First-principles data

Formula; Space group; System; Functional; Remark; Result; measured
Sb4AlNAs4; I-4, no. 82; -; r2SCAN+rVV10; doubtful: it includes the strain energy of another functional's geometry; enthalpy of formation 0.19 eV/atom; -
normal spinel MgAl2O4; -; uniaxial strain ∥ [110]: +1%; DFT-PBEsol; -; "strain energy per atom 0.761 meV/atom; σ_uniaxial (tensile > 0) 2.553 GPa"; -
InHfZn; I4mm; -; DFT (LDA); -; "average DOS within approximately ±0.2 eV of the Fermi level 0.495 states/eV per atom; average electron speed at the Fermi level 5.424 10⁵ m/s"; -
Ti2Ta2Ru; I4/mmm, no. 139; at the lattice parameters of Ti2Mo2Ru; DFT-HSE06; -; average DOS within approximately ±0.2 eV of the Fermi level 0.891 states/eV per atom; -
PdHgS2; P3m1, no. 156; -; MACE-MPA-0 (machine-learned potential); -; atomic volume 21.2 Å^3/atom; -
ScMg3AlO6; R3m, no. 160; -; DFT-HSE06; -; "calculated minimum vertical band gap 5.442 eV; mh* (harmonic average over directions) 1.270 m₀"; -
rock-salt ScN; Fm-3m; +4.5% uniaxial strain along [111]; HSEsol; -; "calculated minimum vertical band gap 1.743 eV; strain energy per atom 30.72 meV/atom; σ_uniaxial (tensile > 0) 19.93 GPa"; unstrained ScN (rock-salt, Fm-3m): smallest direct gap = 2.1 eV
B19 WIr; Pmma, no. 51; (010) biaxial strain, ε = -1.5%; r2SCAN+rVV10; -; calculated energy band gap 0.00 eV; -